DFT results

Crystal; Space group; Case; experiment; Theory; Electron work function [eV]
ordered Sn0.5Si0.5; -; (100) film, about 11 Å thick, with In for the outermost Si; -; DFT-PBE; 3.88
WC-type NbN; P-6m2; (11-20) surface, 8.8 Å film; NbN (phase not stated): work function = 3.92 eV; DFT-PBEsol; 4.16
In3AsSb2; P-3m1; (11-20) surface, 6.2 Å film; -; PBEsol+D3(BJ); 4.22
TaAl3; -; (100) film, about 8 Å thick; -; DFT-PBE; 4.35